WC in P-6m2, WC structure, sheared on the (11-22) plane in the [11-2-3] direction, all other stresses zero; PBEsol; shear force per unit deformed area at 1.4% shear strain: 4.44 GPa; shear force per unit deformed area at 3.5% shear strain: 11.0 GPa; shear force per unit deformed area at 7% shear strain: 21.2 GPa; shear force per unit deformed area at 10.5% shear strain: 30.5 GPa; shear force per unit deformed area at 14% shear strain: 38.8 GPa; shear force per unit deformed area at 17.5% shear strain: 46.0 GPa
MgAl2O4 in Fd-3m, spinel structure, in shear on (111) along [11-2], other stresses relaxed; r²SCAN; shear force per unit deformed area at 1.4% shear strain: 1.07 GPa; shear force per unit deformed area at 3.5% shear strain: 2.55 GPa; shear force per unit deformed area at 7% shear strain: 4.73 GPa; shear force per unit deformed area at 10.5% shear strain: 6.50 GPa; shear force per unit deformed area at 14% shear strain: 7.84 GPa; shear force per unit deformed area at 17.5% shear strain: 8.87 GPa
RuSi in Pm-3m, sheared along [1-11] on (110), cell otherwise free to relax; PBEsol (remark: past the first instability in r2SCAN); shear force per unit deformed area at 14% shear strain: 16.8 GPa; shear force per unit deformed area at 17.5% shear strain: 18.4 GPa; shear force per unit deformed area at 19.7% shear strain: 18.6 GPa; shear force per unit deformed area at 21% shear strain: 18.5 GPa; shear force per unit deformed area at 22.8% shear strain: 18.2 GPa; shear force per unit deformed area at 24.5% shear strain: 17.7 GPa
HfS2 in P-3m1, 1T polytype, shearing of (0001) planes in the [2-1-10] direction, other stresses allowed to relax; optB88-vdW (remark: the indices depend on the axes' setting, which may be turned 180° about c from the usual one); shear force per unit deformed area at 9.6% shear strain: 0.50 GPa; shear force per unit deformed area at 10.5% shear strain: 0.48 GPa; shear force per unit deformed area at 14% shear strain: 0.35 GPa
TiAl in P4/mmm, L10 phase, relaxed shear along [110] on the (001) plane; r²SCAN (remark: run without spin, though a magnetic state lies lower at the highest stress; past the first instability in r2SCAN); shear force per unit deformed area at 21% shear strain: 17.7 GPa; shear force per unit deformed area at 24.5% shear strain: 17.9 GPa; shear force per unit deformed area at 28% shear strain: 17.5 GPa
PtAl2 in Fm-3m, cubic fluorite, shear plane (111), shear direction [1-10], all other σ_ij = 0; PBEsol; shear force per unit deformed area at 1.4% shear strain: 0.53 GPa; shear force per unit deformed area at 3.5% shear strain: 1.30 GPa; shear force per unit deformed area at 7% shear strain: 2.36 GPa; shear force per unit deformed area at 8.8% shear strain: 2.67 GPa
SiC in P63mc, polytype 6H, shear plane (0001), shear direction [1-100], other σ_ij = 0; RPBE; shear force per unit deformed area at 1.4% shear strain: 2.21 GPa; shear force per unit deformed area at 3.5% shear strain: 5.51 GPa; shear force per unit deformed area at 7% shear strain: 10.8 GPa; shear force per unit deformed area at 10.5% shear strain: 15.7 GPa; shear force per unit deformed area at 14% shear strain: 20.1 GPa; shear force per unit deformed area at 17.5% shear strain: 23.7 GPa
InP in F-43m, ordered alloy with B on 1 of 8 In sites, neutral In7BP8 cell of symmetry F-43m, in shear on (111) along [11-2], other stresses relaxed; r²SCAN; shear force per unit deformed area at 21% shear strain: 3.92 GPa; shear force per unit deformed area at 24.5% shear strain: 4.18 GPa; shear force per unit deformed area at 28% shear strain: 4.36 GPa; shear force per unit deformed area at 29.8% shear strain: 4.39 GPa